First-principles data

[r²SCAN+SOC] Ca2VIr3 [P63/mmc], Mo substituting for V, 1 in 6: substitution energy = 0.5 eV
[SevenNet-l3i5 (machine-learned potential)] RuCo2Ni2 [C2/m]: B0 = 235 GPa
[DFT (PBEsol)] Bi2Mg2KRb [P4mm, #99]: elastic stiffness coefficient c44 = 9.23 GPa, Hill-averaged Poisson ratio = 0.242, vL (polycrystal) = 2.793 km s⁻¹, isotropic aggregate VS = 1.629 km s⁻¹, Debye temperature (elastic) = 165.8 K
[hybrid DFT (HSE06)] SbVO4 [P21/c, #14] (remark: not the ground state): maximum atom-resolved spin moment = 1.633 Bohr magnetons
[DFT (PBEsol)] Al3Cu2RhZr3 [P31m, #157], neutral interstitial boron (B_i), 27-atom host supercell, chemical potentials taken from the elemental phases: energy of formation = 0.6 eV
[hybrid DFT (HSE06)] Pb3TeO4I2(010) surface [Amm2, #38], 5.7 Å thick film: valence band maximum below the vacuum level = 6.9 eV
[PBEsol+SOC] double perovskite TaAlSr2O6, substitutional manganese impurity at the aluminum site (MnAl), 1 in every 4 substituted: magnitude of the largest atomic orbital magnetic moment = 0.010 Bohr magnetons
[DFT (r2SCAN)] CdSn4Se5 [I4/mmm], (110) surface, 11.8 Å film: EA = 3.6 eV
[r²SCAN+D3(BJ)] Pt3Se4Te2 [R3, #146], substitutional antimony impurity at the tellurium site (SbTe) (site 2 of 2), 1 in every 8 substituted: a = 6.663 Å, c = 15.33 Å, doped-site bond distance d_avg, averaged over the 3 nearest neighbours = 2.652 Å, lattice volume change on a per-atom basis = -0.978 %
[DFT (PBEsol)] D022 InPd3, substitutional platinum impurity at the indium site (PtIn), 1 in every 8 substituted: substitution energy = 1.8 eV
[PET-MAD-S 1.6 (machine-learned potential)] NbTa2AsP2 [Amm2, #38]: B0 = 170 GPa
[optB88-vdW] Ga2YLa(110) surface [P4/mmm, #123], 15.3 Å thick film: DOS near EF (about ±0.2 eV) = 0.588 states/eV per atom